* Bh PtCo: EAM (force field) isotropic shear modulus μ (Hill approximation) 59.61 GPa, isotropic Young's modulus in the Voigt–Reuss–Hill (VRH) scheme 165.2 GPa, elastic tensor component C11 336.4 GPa, elastic tensor component C12 225.5 GPa, elastic tensor component C13 187.7 GPa, elastic tensor component C33 311.5 GPa [observed: PtCo (phase not stated): Young's modulus = 196.13 GPa (tempered after quenching, partly ordered)]
* In3ScO6 in R3, no. 146, [0001] axis strained uniaxially by -3%: GGA-PBEsol average transverse strain 0.803 %
* LaSc2BiO6 in R3: MACE-MPA-0+D3(BJ) (machine-learned potential) E_form -3.17 eV/atom
* GaInNSb in P3m1, no. 156: PET-OMAD-S (machine-learned potential) E_form -0.02 eV/atom
* Ge3P4 in I-43d, no. 220: GGA-PBEsol density 4.111 g/cm3, ⟨dNN⟩ 2.359 Å, lattice parameter a 8.205 Å, mean distance between the phosphorus site and the 3 closest atoms 2.359 Å
* ordered PbZr0.5Hf0.5O3 in P4/mmm, no. 123: DFT-LDA E_form -2.84 eV/atom
* Fe2Si3 in P-4c2, no. 116: GGA-PBEsol (remark: doubtful: the gap is so narrow that the bands may be inverted) mh* (harmonic average over directions) 0.553 m0
* NaCl-type zinc(II) sulfide: PBE+D3(BJ) E_form -0.62 eV/atom [observed: ZnS (sphalerite, F-43m): formation enthalpy = -206 kJ/mol (298 K)]
* Ba2SiNbS6 in P-3m1: AM05 density of states within about 0.2 eV of the Fermi energy 0.325 states/eV per atom
* aluminum orthotantalate in P-6m2, no. 187: GGA-PBEsol (remark: doubtful) density of states within about 0.4 eV of the Fermi energy 0.674 states/eV per atom
* P2TeO8 in Pnnm, no. 58, initial symmetry Pnnm: MACE-MPA-0+D3(BJ) (machine-learned potential) volume 12.3 A^3/atom
* ordered SnS0.5Se0.5 in Pmn21, no. 31: DFT-LDA E_form -0.57 eV/atom
* magnesium germanium nitride in R3m, no. 160, +1% isotropic strain within the (0001) plane: DFT-LDA E(ε) − E(0) 2.503 meV per atom, direction-averaged in-plane stress σip (positive for tension) 3.352 GPa
* PtZnF6 in R-3, no. 148, at the lattice parameters of NiPtF6: GGA-PBE ⟨dNN⟩ 1.973 Å, mean distance between the zinc site and the 6 closest atoms 2.044 Å
* CsOs2O6 in Fd-3m, +3% uniaxial strain along [001]: SevenNet-0 (machine-learned potential) E(ε) − E(0) 5.509 meV per atom, uniaxial tensile stress (negative in compression) 3.939 GPa
* AlAgSb4O12 in P2/m, no. 10, shear strain of +4.5% between the [100] and [010] directions: GGA-PBEsol density of states within about 0.4 eV of the Fermi energy 0.067 states/eV per atom, E(ε) − E(0) 2.860 meV per atom, shear stress 1.703 GPa
* NiAs-type VP in P63/mmc: GGA-PBE lattice parameter a 3.139 Å, lattice parameter c 6.259 Å, density 5.092 g/cm3, ⟨dNN⟩ 2.395 Å [observed: a = 3.18, c = 6.22 Å (NiAs type), density = 4.7 g/cm³ (hexagonal)]
* ordered Ta0.5Nb0.5C in P-6, no. 174: r²SCAN+rVV10 density of states within about 0.4 eV of the Fermi energy 0.452 states/eV per atom
* Cu3Co3Mg2C2 in P-4m2, no. 115, at the lattice parameters of Mg2Co3Pt3C2: GGA-PBEsol total magnetic moment per atom 0.09 Bohr magnetons per atom
* GeBiSbTe4, sheet: HSE calculated bandgap 0.55 eV
* Zr2Fe3Ge in P63/mmc, spins alternating (0001) planes: GGA-PBE density 7.901 g/cm3, ⟨dNN⟩ 2.600 Å
* MgCdGa4O8 in F-43m, +2% biaxial strain in the (001) plane: SevenNet-0+D3(BJ) (machine-learned potential) volume 11.3 A^3/atom
* Y2InGaO6 in R3, at 12 GPa: LAK volume 12.3 A^3/atom
* Nb2TaN3 in Amm2, no. 38, [010] axis strained uniaxially by +3%: MACE-MPA-0 (machine-learned potential) E(ε) − E(0) 15.10 meV per atom, uniaxial tensile stress (negative in compression) 14.54 GPa